formula, symmetry, theory, result
MnO6Sb2Se, "C2/c, no. 15", r²SCAN+U, average Bader volume per Mn atom 11.1 Å³; average Bader volume per Sb atom 20.1 Å³; average Bader volume per O atom 14.1 Å³; average Bader volume per Se atom 15.1 Å³
Ba5Br2Ge2, "Cmce, no. 64", r²SCAN+rVV10, average Bader volume per Ba atom 32.6 Å³; average Bader volume per Ge atom 47.0 Å³; average Bader volume per Br atom 47.2 Å³